r²SCAN run on anatase titanium(IV) oxide, As replacing Ti finished: closest arsenic–oxygen distance, charge state +1 = 1.83 Å, arsenic displacement from the lattice site in the +1 charge state = 0.00 Å